Simulation summary

formula  system  theory  workfunction [eV]
Au2Ag  slab model of the (0001) surface, about 14 Å thick ({111} on the underlying cubic axes), with Pd for the outermost Au  LDA  5.6